{"compound": "amorphous InGaZnO4 generated with a cooling rate of 270 K/ps", "system": "In atom (bonded to 5 O; 3.65 Å from the defect) at an O vacancy (charge 0; the missing O was bonded to 1 In, 1 Ga and 1 Zn; nearest metals Ga at 1.6 Å, In at 2.4 Å, Zn at 2.5 Å, Zn at 2.8 Å and In at 3.0 Å)", "method": "LAK on r2SCAN geometries", "remark": "such values missed their lab check, which had only other elements; a learned potential made the glass; it may ionize in a larger cell; the sign means little, as η is near 1", "indium-115 quadrupolar coupling C_Q [MHz]": -175}
{"compound": "gaseous GaCl(NMe3)⁺", "system": "doublet, cation of: chloro(trimethylamine)gallium", "method": "ωB97X-D3(BJ)", "Ga–Cl distance [Å]": 2.115, "Ga–N distance [Å]": 2.056, "Cl–Ga–N angle [degrees]": 109}
{"compound": "otherwise H-terminated Si(110)", "system": "band of the Si-H stretch of SiH bonded to three Si (2 modes per cell) at the reacting site before the step SiH2CH3* → SiH* + CH4(g) (at two bonded surface atoms (Si-SiH2CH3 and Si-H)), cell area 1.3 nm²", "method": "DFT (PBEsol)", "mean internuclear distance r of the bonds taking part in the stretch [Å]": 1.509}
{"compound": "gaseous PdO(OH)", "system": "name: hydroxooxopalladium", "method": "binary-encounter-Bethe (BEB) theory on Hartree-Fock orbitals with an ωB97M-V threshold", "remark": "not checked against measurements; its ionization threshold is unsure; Hartree-Fock's electronic state may differ from DFT's", "total ionization cross section at an incident electron energy of 12 eV [Å²]": 0.0963, "total ionization cross section at an incident electron energy of 15 eV [Å²]": 0.564, "total ionization cross section at an incident electron energy of 20 eV [Å²]": 1.94, "total ionization cross section at an incident electron energy of 30 eV [Å²]": 4.25, "total ionization cross section at an incident electron energy of 50 eV [Å²]": 6.48, "total ionization cross section at an incident electron energy of 70 eV [Å²]": 7.27}
{"compound": "hcp Os(0001)/fcc Rh(111) interface", "system": "bottom layer first, strain at most 0.9%, close-packed rows parallel", "method": "DFT (PBEsol)", "remark": "the same calculation in r2SCAN missed its lab check; an idealized interface", "Os/Rh work of adhesion, Os lower and Rh upper [J m-2]": 5.87}
{"compound": "CoSi2(110) slab with one Ru atom substituted at the Si site 3.8 Å below its Co/Si-terminated surface", "method": "BEEF-vdW on rescaled rev-vdW-DF2 geometries", "remark": "the same calculation in rev-vdW-DF2 missed its lab check on pure metals", "formation energy of substitutional Ru on the Si site (referenced to the elemental solids) [eV]": 0.81}
{"compound": "Bi3Ba", "space_group": "Pm-3m, no. 221", "system": "r2SCAN lattice parameters and atomic positions", "method": "r2SCAN+SOC", "remark": "without dispersion, so weakly bound layers or chains may lie too far apart; the lattice has imaginary phonons at 295 K in one or more functionals", "average Fermi velocity [×10⁵ m/s]": 7.75}
{"compound": "transition state of the gas-phase reaction HfCpCl3 + SiH3OH → Hf(OSiH3)Cl3 + CpH", "system": "singlet path; second reactant: a molecular model of a lone silanol, in its smallest model; surface modeled: silica", "method": "ωB97X-D3(BJ)", "magnitude of the imaginary wavenumber [cm⁻¹]": 1176, "sum of Hirshfeld atomic charges Σq over the fragment from reactant 1 [e]": 0.05}
{"compound": "the gas-phase dissociative ionization e⁻ + SiH(OH)3 → SiH(OH)2 + OH⁺ + 2 e⁻", "method": "PBE0-D3(BJ)//ωB97X-D3(BJ)", "remark": "not checked against measurements", "thermochemical threshold Eth(0 K) [eV]": 18.50}
{"compound": "HfO2/SiO2/Si(001)", "system": "O atom (bonded to 2 Si at 1.64 to 1.67 Å with an angle of 141°; 3.4 Å from the defect's centre; 1.0 Å into the amorphous SiO2 from the Si/SiO2 interface at the channel's upper face) at a Si dangling bond (backed by three Si) (charge 0; spin moment 1 μB; 0.6 Å into the Si from the Si/SiO2 interface at the channel's upper face) in a stack", "method": "HSE06 ΔSCF", "remark": "atoms' shifts narrowly missed their lab check; one small model of the interface; the mean of any spin-split line", "O 1s binding energy shift with respect to the average peak position within the amorphous SiO2 on top of the channel without the defect [eV]": -0.66}
{"compound": "CN on α-cristobalite SiO2(101) with 4.9 single silanols per nm²", "system": "non-dissociative adsorption, θ = 0.61 nm⁻²", "method": "r2SCAN+rVV10", "remark": "at best metastable, as a reacted form is lower in r2SCAN+rVV10", "shortest bond from adsorbate C to surface O [Å]": 2.13, "closest H···N hydrogen-bonding contact, surface O-H as donor [Å]": 1.77, "largest-magnitude change in C-N bond length on adsorption (signed) [Å]": -0.003}
{"compound": "4H-SiC", "space_group": "P63mc", "system": "O on C's site, 4H polytype, charge 0, on the C site with 4 Si at 1.89 Å, atom: C with 4 Si at 1.90 to 1.91 Å, 3.1 Å from the defect", "method": "DFT (r2SCAN)", "ground-state q_Bader(C) [e]": -2.71, "defect-induced change in the Bader charge on carbon [e]": 0.02}
{"compound": "CH3 adsorbed on Al/Sc-terminated Al3Sc(111)", "method": "rev-vdW-DF2", "shortest C–Al bond length between adsorbate and surface [Å]": 2.11, "shortest C–Sc bond length between adsorbate and surface [Å]": 2.56, "shortest H–Sc bond length between adsorbate and surface [Å]": 2.22, "longest C-H bond length in the adsorbate [Å]": 1.12}
{"compound": "interstitially incorporated Rh in amorphous TiSi", "system": "largest interstitial voids as initial sites, relaxed, arithmetic mean over sites", "method": "PBEsol on r2SCAN geometries", "remark": "not checked against measurements; a learned potential made the glass", "solution energy with respect to elemental bulk Rh [eV]": -1.34}
{"compound": "Al2Cu", "space_group": "I4/mcm, no. 140", "system": "Al self-interstitial, interstitial void site, not a split interstitial, lowest-energy configuration found", "method": "PBEsol + dilute-defect thermodynamics", "remark": "not checked against measurements", "Arrhenius formation energy at 300 °C at exact stoichiometry [eV]": 2.20, "apparent defect formation energy at 300 °C, 0.2 at.% excess Al [eV]": 1.98, "apparent defect formation energy at 300 °C, 0.2 at.% excess Cu [eV]": 2.43}
{"compound": "ferroelectric LiTaO3", "space_group": "R3c", "system": "La on Li's site", "method": "hybrid DFT (HSE06)", "remark": "this charge state isn't settled", "nearest-neighbour La–O distance, charge state +2 [Å]": 2.25, "off-center displacement of La (charge state +2) [Å]": 0.51}